{"compound": "W", "space_group": "Im-3m", "system": "randomly placed Zr atoms on W sites, 6.0 per 100 lattice sites", "method": "DFT (PBEsol)", "d_min(Zr–Zr) [Å]": 2.77, "minimum Zr–W nearest-neighbor distance [Å]": 2.71, "d_min(W–W) [Å]": 2.64}
{"compound": "TiSi2", "space_group": "Fddd", "system": "Zr randomly substituted for Ti, 11.9 defects per 100 lattice sites, i.e. 36% of the Ti sublattice", "method": "DFT (PBEsol)", "d_min(Zr–Zr) [Å]": 3.19, "minimum Zr–Ti nearest-neighbor distance [Å]": 3.18, "minimum Zr–Si nearest-neighbor distance [Å]": 2.59, "d_min(Ti–Ti) [Å]": 3.17, "minimum Ti–Si nearest-neighbor distance [Å]": 2.51, "d_min(Si–Si) [Å]": 2.48}